Computed values

When a (100)-oriented surface of ZnCu2Au [I-4m2] (thickness t = 3.8 Å) is calculated with HSE06, the N(E) within ~0.2 eV of EF is 0.249 states/eV per atom.

We ran HISS on a neutral Al vacancy (site 3 of 3) in a sheet of GaAl3N3Sb (32-atom cell) (remark: doubtful) and found that its E_vac − EF is 4.7 eV.